Calculations on Mg at the Hf position next to Mg at the Hf position in monoclinic HfO$_{2}$ (in its lowest form at each charge) with HSE06 (remark: not checked against measurements) yield a minimum principal component of the elastic dipole tensor, charge state -2, Fermi level at the valence band maximum (positive for expansion) of -8.1 eV, an intermediate principal value of the force dipole tensor (elastic dipole, positive for dilation of the crystal) in the -2 charge state, E$_{F}$ at the valence band top of -3.4 eV and a largest elastic dipole eigenvalue at charge -2, Fermi energy at the valence-band maximum (positive if the lattice expands) of 8.1 eV.
With r²SCAN, we obtain for Ca at the Al position next to Hf at the Al position in w-AlN (in its lowest form at each charge) (remark: not checked against measurements) a lowest eigenvalue of the elastic dipole tensor in charge state 0 (positive for lattice expansion) of 19.1 eV, a median of the three elastic dipole tensor eigenvalues for the defect with charge 0 (positive when the crystal tends to expand) of 30.2 eV and a largest principal value of the elastic dipole tensor in charge state 0 (positive for lattice expansion) of 30.2 eV.
With HSE06, we obtain for Mo on Zr's site in monoclinic ZrO2 in P21/c (in its lowest form at each charge) (remark: the supercell may bias an open shell's anisotropy; not checked against measurements) a minimum principal component of the elastic dipole tensor, charge state +1, Fermi level at the valence band maximum (positive for expansion) of -10.5 eV, an intermediate principal value of the force dipole tensor (elastic dipole, positive for dilation of the crystal) in the +1 charge state, E$_{F}$ at the valence band top of -6.4 eV and a largest elastic dipole eigenvalue at charge +1, Fermi energy at the valence-band maximum (positive if the lattice expands) of -2.7 eV.
With HSE06, we obtain for Al at the Si position next to N at the C position in 4H-SiC (in its lowest form at each charge) (remark: not checked against measurements) a lowest eigenvalue of the elastic dipole tensor in charge state 0 (positive for lattice expansion) of -0.3 eV, a median of the three elastic dipole tensor eigenvalues for the defect with charge 0 (positive when the crystal tends to expand) of 0.8 eV and a largest principal value of the elastic dipole tensor in charge state 0 (positive for lattice expansion) of 1.6 eV.